First-principles data

Sr₅Bi₃ (space group P6₃/mcm) by HISS (remark: doubtful: a missing or small moment may come from starting with too little spin, or none) → density of states within about 0.4 eV of the Fermi level 0.232 states/eV per atom
La2O (space group P4/mmm), neutral H interstitial, 24-atom cell by r2SCAN+rVV10 → density of states within about 0.4 eV of the Fermi level 0.810 states/eV per atom
Zr₂ZnN (space group P6₃/mmc), neutral zirconium vacancy, 32-atom cell by DFT (PBEsol) → density of states within about 0.4 eV of the Fermi level 0.550 states/eV per atom
CaAu₈Al₄ (space group C2/m), neutral aluminum vacancy, 26-atom cell by HSEsol → density of states within about 0.4 eV of the Fermi level 0.295 states/eV per atom
Pd₂Ni₂AgIn₅ (space group P3m1), neutral indium vacancy (site 5 of 5), 30-atom cell by r2SCAN+rVV10 → density of states within about 0.4 eV of the Fermi level 0.483 states/eV per atom
Au₂AgIn₂Sn (space group P4̄m2), zinc substituting for gold, 1 in 8 by OFR2 → density of states within about 0.4 eV of the Fermi level 0.354 states/eV per atom
Co₈NiAg (space group P3m1) by optB86b-vdW → density of states within about 0.4 eV of the Fermi level 0.947 states/eV per atom, spin polarisation near the Fermi level -58.46 %, largest spin moment on one atom 1.649 μB
LaZn₂GaGe (space group P4/nmm), neutral gallium vacancy, 40-atom cell by r2SCAN meta-GGA → density of states within about 0.4 eV of the Fermi level 0.245 states/eV per atom